DFT results

NiSbTe4 (P2/m), neutral Sb-on-Ni antisite, 24-atom cell, from the pure elements by PET-OMat-S (machine-learned potential) → defect formation energy 0.61 eV
orthorhombic MoP₃TaW (Amm2), neutral antisite W on the Mo sublattice (WMo), 30-atom cell, μi = μi(pure element) by PBE (remark: doubtful: it includes the strain energy of another functional's geometry) → defect formation energy 0.35 eV
monoclinic AgMo₃ (P2/m), neutral N in an interstitial position (Nᵢ), molybdenum-rich, 24 atoms/cell by PBEsol → defect formation energy -0.82 eV
rhombohedral O₃ScY (R3c), neutral Y monovacancy (VY), 30-atom cell, μi = μi(pure element) by PBEsol → defect formation energy 13.47 eV
monoclinic Hf₃Si₈TaTi₄ (Pm), neutral antisite Hf on the Ti sublattice (HfTi) (site 3 of 4), 32-atom cell, μi = μi(pure element) by PBEsol → defect formation energy -0.09 eV
cubic Li₃Sb (Pm3̄m), neutral Li monovacancy (VLi) (site 2 of 2), lithium-rich, 32 atoms/cell by r2SCAN → defect formation energy 0.95 eV
tetragonal HfO₄Zr (I4₁/a), neutral Hf monovacancy (VHf), 24-atom cell, μi = μi(pure element) by PBE (remark: doubtful: it includes the strain energy of another functional's geometry) → defect formation energy 16.45 eV
orthorhombic SSeTe₂Zn₄ (Amm2), neutral Se monovacancy (VSe), 32-atom cell, μi = μi(pure element) by PET-OMat-S (machine-learned potential) → defect formation energy 3.01 eV
L12 Ag3In (Pm-3m), neutral Ag-on-In antisite, 32-atom cell, In-rich by MACE-MPA-0 (machine-learned potential) → defect formation energy 0.17 eV
orthorhombic MoSi₆W₂ (C222), neutral W monovacancy (VW), 36-atom cell, μi = μi(pure element) by PET-OMat-S (machine-learned potential) → defect formation energy 2.29 eV
trigonal CdMgO₃Zn (P3m1), neutral Zn monovacancy (VZn), 24-atom cell, μi = μi(pure element) by PET-OMat-S+D3(BJ) (machine-learned potential) → defect formation energy 5.59 eV
Si3GeO8 (C2), neutral Ge-on-Si antisite (site 2 of 2), 24-atom cell, from the pure elements by MACE-MPA-0+D3(BJ) (machine-learned potential) → defect formation energy 3.66 eV
In6PAs5 (P3m1), neutral As vacancy (site 2 of 5), 36-atom cell, from the pure elements by r2SCAN → defect formation energy 2.95 eV
A15 IrV₃, neutral antisite vanadium on the Ir sublattice, vanadium-rich, 32 atoms/cell by r2SCAN → defect formation energy -0.32 eV
orthorhombic AlN₄Sc₃ (Pmmm), neutral antisite Sc on the Al sublattice (ScAl), +0.75% biaxial strain in the (100) plane (cubic {110}), 32-atom supercell, referenced to the pure elements by PET-OMat-S (machine-learned potential) → defect formation energy -1.84 eV
calcite-type CMnO₃, neutral F in an interstitial position (Fᵢ), 40-atom cell, μi = μi(pure element) by PBE → defect formation energy -0.79 eV